DFT results

According to DFT (r2SCAN), the (321) facet of cubic quadruple perovskite Mn7O12Sr has a surface energy of 1.35 J/m².
According to DFT (r2SCAN), the (100) surface of ZnZrF6 (space group Fm-3m) has a surface energy of 0.35 J/m².
According to r2SCAN+rVV10, the (010) surface of orthorhombic BeSiN2 (space group Pna21) has a surface energy of 2.81 J/m².
At the r2SCAN+rVV10 level, the (112) surface of EuPdHg2 (space group Cmcm) shows a surface energy of 0.98 J/m².
At the DFT (r2SCAN) level, the (001) facet of CdCu2S3SiTe (space group Cm) (remark: may be polar) shows a surface energy of 0.83 J/m².
According to DFT (r2SCAN), the (101) surface of NaPd5Si2 (space group I4/mmm) has a surface energy of 1.00 J/m².
At the DFT (r2SCAN) level, the (21-30) facet of H6K2LiRu (space group P-3m1) shows a surface energy of 0.30 J/m².
At the DFT (r2SCAN) level, the (10-10) surface of BaZrSi3O9 (space group P-6c2) (remark: may be polar) shows a surface energy of 1.62 J/m².
According to DFT (r2SCAN), the (20-3) facet of Al2Ga2Mn3 (space group C2/m) has a surface energy of 1.37 J/m².
At the DFT (r2SCAN) level, the (112) facet of Fe5Ga3Ge2 (space group Cmcm) shows a surface energy of 1.52 J/m².
At the DFT (r2SCAN) level, the (10-14) facet of Cu3Mg2Rh (space group R-3m) shows a surface energy of 1.48 J/m².
According to DFT (r2SCAN), the (11-24) facet of FeGaMn (space group P6_3/mmc) has a surface energy of 1.66 J/m².
At the DFT (r2SCAN) level, the (100) surface of Cs2Li2SiO4 (space group P-1) shows a surface energy of 0.35 J/m².
At the DFT (r2SCAN) level, the (010) facet of wurtzite-derived GeMgN2 shows a surface energy of 1.87 J/m².
At the DFT (r2SCAN) level, the (1-10) surface of Ca4Ti4O11 (space group P1) shows a surface energy of 1.16 J/m².
At the r2SCAN+rVV10 level, the (100) facet of half-Heusler RhScTe shows a surface energy of 1.40 J/m².
At the DFT (r2SCAN) level, the (110) facet of AlCaMgNaO12Si4 (space group C2) (remark: may be polar) shows a surface energy of 1.25 J/m².
At the DFT (r2SCAN) level, the (132) surface of Sc2Ni3Ge5 (space group Cmc21) (no spin) shows a surface energy of 1.05 J/m².
At the DFT (r2SCAN) level, the (110) facet of CrN3Zn2 (space group Cmc2_1) shows a surface energy of 1.59 J/m².
According to DFT (r2SCAN), the (02-21) facet of Li6PdZn2 (space group R-3m) has a surface energy of 0.71 J/m².
At the r2SCAN+rVV10 level, the (21-31) surface of Na2OsO4 (space group P-62m) (remark: perhaps lowered by a distortion) shows a surface energy of 0.91 J/m².
At the r2SCAN+rVV10 level, the (112) facet of MnSn4 (space group I4/mmm) shows a surface energy of 0.73 J/m².
According to r2SCAN+rVV10, the (112) surface of AgCuZnGeTe4 (space group I-4) has a surface energy of 0.48 J/m².
At the DFT (r2SCAN) level, the (112) facet of HfInIr2 (space group I4/mmm) shows a surface energy of 1.73 J/m².
According to DFT (r2SCAN), the (311) facet of double perovskite AlNbO6Sr2 (remark: may be polar) has a surface energy of 2.37 J/m².
At the DFT (r2SCAN) level, the (11-1) facet of FeMo4O15Sr5 (space group C2/m) shows a surface energy of 1.29 J/m².
According to DFT (r2SCAN), the (0001) surface of ZrTi3C2 (space group P-3m1) has a surface energy of 1.47 J/m².
According to DFT (r2SCAN), the (211) facet of CaMn3O12Ti4 (space group Im-3) has a surface energy of 1.23 J/m².
According to DFT (r2SCAN), the (001) surface of Ag4CdGe2S7 (space group Cc) has a surface energy of 0.35 J/m².
At the DFT (r2SCAN) level, the (111) facet of FeMgPt6 (space group P4/mmm) shows a surface energy of 1.96 J/m².
According to r2SCAN+rVV10, the (110) facet of Ag2CdS4Si (space group Pc) has a surface energy of 0.43 J/m².
According to DFT (r2SCAN), the (110) surface of Li2MgH4 (space group Cmmm) (remark: may be polar) has a surface energy of 1.25 J/m².